Computed values

Formula	Symmetry	Case	Theory	Remark	⁸⁹Y principal hyperfine coupling constant (smallest in magnitude) [MHz]	⁸⁹Y hyperfine A-tensor eigenvalue of second-largest magnitude [MHz]	⁸⁹Y hyperfine A-tensor eigenvalue of largest magnitude [MHz]
cubic Y2O3	Ia-3	Y-site Fe, charge -2, spin 3/2, on the Y site with 6 O at a mean 2.28 Å, about C1 symmetry, nucleus: Y with 6 O at 2.25 to 2.36 Å, 3.2 Å from the atom with the most spin, mean of 2 alike	HSE	hardly checked against measurements for such a metal; the isotropic part lacks core polarization	5.09	5.18	6.93